{"compound": "RhPt3Al4", "space_group": "R3, #146", "method": "DFT-r2SCAN", "lattice constant a [Å]": 6.870, "c lattice constant [Å]": 8.414}
{"compound": "BiPTe", "space_group": "Pnma, #62", "method": "DFT-PBEsol", "lattice constant a [Å]": 8.287, "unit-cell edge length b [Å]": 3.904, "c lattice constant [Å]": 10.03, "crystallographic density Dx [g/cm3]": 7.526, "⟨dNN⟩ [Å]": 2.714, "average distance from Te to its 4 nearest neighbors [Å]": 3.107}
{"compound": "IrNiSi", "space_group": "F-43m, #216", "method": "DFT-r2SCAN", "lattice constant a [Å]": 5.443, "crystallographic density Dx [g/cm3]": 11.49, "⟨dNN⟩ [Å]": 2.357, "minimum interatomic distance [Å]": 2.357}
{"compound": "Cu3NiTe4", "space_group": "P-43m", "method": "DFT-r2SCAN", "lattice constant a [Å]": 5.772}
{"compound": "La2Ni9Si", "space_group": "Cmmm", "method": "DFT-PBEsol", "lattice constant a [Å]": 5.038, "unit-cell edge length b [Å]": 8.320, "c lattice constant [Å]": 7.860}
{"compound": "4H-gallium selenide", "system": "Bi_Se (site 3 of 4), 1 out of 24", "method": "r2SCAN+D3(BJ)", "lattice constant a [Å]": 3.780, "c lattice constant [Å]": 32.01, "average bond length at the dopant site (3 nearest neighbors) [Å]": 2.655, "change in average atomic volume [%]": 0.812}
{"compound": "platinum dibismuthide", "space_group": "P-3m1, #164", "system": "Sb_Bi, 5.56% Sb doping", "method": "DFT-r2SCAN", "lattice constant a [Å]": 4.089, "c lattice constant [Å]": 5.636, "average bond length at the dopant site (3 nearest neighbors) [Å]": 2.668, "change in average atomic volume [%]": -1.014}
{"compound": "ordered In0.5Al0.5O", "space_group": "R-3m, #166", "method": "DFT-r2SCAN", "lattice constant a [Å]": 2.897, "c lattice constant [Å]": 19.35}
{"compound": "ZnGa2SnN4", "space_group": "Pmm2, #25", "system": "Pb_Sn, 1 out of 4", "method": "DFT-r2SCAN", "lattice constant a [Å]": 3.292, "unit-cell edge length b [Å]": 6.569, "c lattice constant [Å]": 4.650, "average bond length at the dopant site (4 nearest neighbors) [Å]": 2.164, "change in average atomic volume [%]": 0.989}
{"compound": "AgMnInTe3", "space_group": "P1, #1", "system": "I_Te (next to 1 Ag, 1 In and 2 Mn), 1 out of 18", "method": "DFT-r2SCAN", "lattice constant a [Å]": 4.577, "unit-cell edge length b [Å]": 6.458, "c lattice constant [Å]": 7.871, "average bond length at the dopant site (4 nearest neighbors) [Å]": 3.005, "change in average atomic volume [%]": 1.407}
{"compound": "TaNb6", "space_group": "I4/mmm", "method": "DFT-r2SCAN", "lattice constant a [Å]": 3.303, "c lattice constant [Å]": 23.13, "crystallographic density Dx [g/cm3]": 9.720, "⟨dNN⟩ [Å]": 2.858, "minimum interatomic distance [Å]": 2.854}
{"compound": "Co2NiCuAl4", "space_group": "Pmm2, #25", "system": "Rh_Co (site 1 of 2), 1 out of 8", "method": "DFT-r2SCAN", "lattice constant a [Å]": 2.839, "unit-cell edge length b [Å]": 4.085, "c lattice constant [Å]": 8.211, "average bond length at the dopant site (8 nearest neighbors) [Å]": 2.531, "change in average atomic volume [%]": 1.201}